DFT results

## polar orthorhombic (Pca21) ZrO2 with In on 3.12% of the cation sites and Ta on 3.12% of the cation sites, stress-free, one quasi-random Zr30InTaO64 cell
r2SCAN results
remark: not checked against measurements
lattice constant a: 5.286 Å
unit-cell parameter b: 5.068 Å
c-axis length: 5.096 Å

## cleavage of the silicon–chlorine bond by aqueous F⁻ on a halogen-etched silicon surface modeled as a Si(SiH3)3–Cl cluster, 4 further explicit waters, etchant at 1 mol/L, associative path
ωB97M-V/C-PCM//B3LYP-D4 results
remark: this method missed its lab check; rough, as its top isn't a saddle
Gibbs free energy of activation ΔG‡ at 25 °C for the greatest climb from the reactants or any previously reached minimum: 33.4 kJ/mol
base-10 logarithm of the per-bond Eyring rate in s⁻¹ at 25 °C and an etchant concentration of 1 mol L⁻¹: 6.9

## neutral aqueous hydrolysis of Si(OH)3–OSiH3 (a cluster mimicking SiO2) at the Si–O bond, 6 further explicit waters, in pure water, associative path
ωB97M-V/SMD//B3LYP-D4 results
remark: this method missed its lab check
electronic energy of the product complex relative to the isolated reactants: -34.2 kJ/mol

## AgScSn (P-62m), r2SCAN structure
r²SCAN + Boltzmann transport with a constant mean free path results
remark: this method missed its lab check; the bands' parts of the mean Hall coefficient nearly cancel, so unequal scattering could change even its sign; so anisotropic that a polycrystal's value can lie far from the mean
ordinary Hall effect (OHE) coefficient in a weak a-axis magnetic field at 295 K (negative for electrons): -19.8 ×10⁻¹⁰ m³/C
295 K low-field ordinary Hall coefficient (B along c, electrons negative, holes positive): 47.4 ×10⁻¹⁰ m³/C
directionally averaged low-field Hall coefficient R0 at T = 295 K: 2.63 ×10⁻¹⁰ m³/C

## aqueous cleavage of the Si-O bond of SiH-O at a corner of the cage Si4O6, whose other corners bear H (a cluster model of hydrogen silsesquioxane) by water, 3 further explicit waters, in pure water, associative path
B3LYP-D4/C-PCM results
remark: this method missed its lab check
increase in Gibbs energy at 25 °C across the pair of points setting the barrier in ωB97M-V: 45.4 kJ/mol

## amorphous TiO2 with 4.1 OH per nm², reaction C4H12NSi* + H2O → C4H13NOSi + H* at a full inhibitor layer of bis(dimethylamino)dimethylsilane (bound by SiMe2(NMe2)2 + H* → SiC4H12N* + C2H7N; 2.0 per nm²), 1.46 nm² cell, gas at 10 Pa
transition-state theory on optB88-vdW//r²SCAN+rVV10 results
remark: r2SCAN+rVV10 missed its lab check on layers' densities and losses; one patch of a glass that a learned potential made; the loss may only thin the layer; with estimated vibrations
log10 of the net rate per site in s⁻¹ at 150 °C, ignoring competing reactions: -6.6
log10 of the net rate per site in s⁻¹ at 250 °C, ignoring competing reactions: -5.3
log10 of the net rate per site in s⁻¹ at 350 °C, ignoring competing reactions: -4.5
log10 of the net rate per site in s⁻¹ at 450 °C, ignoring competing reactions: -4.0

## isolated Fe adatom on Co(0001)
RPBE results
remark: the same calculation in r2SCAN+rVV10 missed its lab check on metal adatoms
adsorption energy relative to the free atom (negative = bound): -3.428 eV

## gaseous AlMe(OtBu), name: (tert-butoxo)(methyl)aluminium
CCSD(T)//ωB97X-D3(BJ) results
remark: not checked against measurements
vertical ionization energy: 7.03 eV
adiabatic ionisation energy: 6.20 eV
vertical electron affinity EA_v: 0.84 eV
adiabatic EA: 1.14 eV
vertical detachment energy of the anion: 1.38 eV

## monoclinic HfO2 (P21/c), As on Hf's site, net spin 0 μB at charge -3 and 1 μB at charge -4
HSE06 results
remark: one charge is never the lowest (negative U); the same atoms are lower as another defect; a lower electronic state was found; it has rearranged away from the named sites; such values missed their lab check
ΔE_rel at q = -3, initial geometry q = -4: 2.92 eV

## amorphous SiC:H with a hydrogen content of 42 at.% (simulation cell Si40C44H60), reaction Si-C + H2O → Si-OH + H-C of one molecule with one Si-C bond, at one 1.86 Å bond picked as typical, with the attacked Si bonded to 1 H and 3 C, and the leaving C to 4 Si at angles of 95°, 104° and 109° to the bond
r²SCAN+rVV10 results
remark: barely checked against measurements; the glass is a bond-switching model; probably about 0.2 eV too low, to judge by coupled cluster on molecules
barrier height ΔE‡ relative to the infinitely separated molecule and glass: 2.34 eV
E_act with respect to the molecule's most favorable state next to the bond: 2.63 eV

## amorphous In-Ga-Zn oxide (In:Ga:Zn = 1:1:4), O atom (neighbours Zn at 1.97 Å (which has 3 O), Zn at 1.99 Å (4 O), In at 2.12 Å (6 O), Zn at 2.15 Å (4 O); H at 2.24 Å; 2.04 Å from the defect) at an O vacancy holding one H (charge -1; as H on metal; the missing O was bonded to 4 Zn; nearest metals Zn at 1.5 Å, Zn at 1.7 Å, In at 2.1 Å, Zn at 2.7 Å and Zn at 3.3 Å)
r²SCAN ΔSCF results
remark: not checked against measurements; a learned potential made the glass; it may ionize in a larger cell; metals trap two of the electrons, and in HSE06 such forms are almost never as stable as charge +1; without the cell's charged background, about 0.2 eV higher per unit of positive charge
EB(O 1s) − ⟨EB(O 1s, defect-free film)⟩: -0.83 eV

## gaseous ZnMe(OiPr), name: isopropoxo(methyl)zinc
ωB97X-D3(BJ) results
Hirshfeld charge on Zn: 0.53 e
total Hirshfeld charge of the methyl group: -0.20 e
Hirshfeld charge of the isopropoxy group: -0.33 e

## hydroxyl-terminated α-Al2O3(0001) at a bridging OH coverage of 15.3 nm⁻², O atom (in C5HF6O2, which has no bond to the surface; bonded to C; accepting an H bond from O; one of 2 alike) of reacted hexafluoroacetylacetone (enol) (split into C5HF6O2 (with no bond to the surface) and H (on O)), coverage 0.73 per nm²
r²SCAN ΔSCF on r²SCAN+rVV10 geometries results
remark: not checked against measurements; other products may be lower
core-level O 1s binding-energy shift (relative to O bonded to C in gaseous Hhfac): -3.07 eV
initial-state part of the O 1s shift (relative to O bonded to C in gaseous Hhfac): -2.07 eV
final-state (screening) part of the O 1s shift (relative to O bonded to C in gaseous Hhfac): -1.00 eV

## Al0.75Sc0.25N in the NaCl (B1) structure containing 2.08% calcium and 2.08% hafnium on the metal sites, stress-free, one quasi-random Al34Sc12HfCaN48 cell
PBEsol results
remark: not checked against measurements
lattice constant a: 4.203 Å

## amorphous mixed oxide of indium, gallium and zinc in the atomic proportions 2:1:1, O atom (bonded to 4 In at 2.08 to 2.60 Å), defect-free, quenched sample 7
r²SCAN with semicore states results
remark: such values missed their lab check; a learned potential made the glass
¹⁷O C_Q: 3.68 MHz

## silicon dangling bond with two silicon back bonds and one oxygen back bond near the interface of aluminum-doped HfO2 on SiO2/Si(001), 0.6 Å into the Si from interface 1, the upper (001) face of Si against SiO2, Fermi level at the VBM of Si, against H2 molecules
HSE06 results
remark: one site in one model; not checked against measurements
ΔEf (q = +1) from the H-terminated site: 1.07 eV
ΔEf (q = 0) from the H-terminated site: 1.38 eV
ΔEf (q = -1) from the H-terminated site: 2.58 eV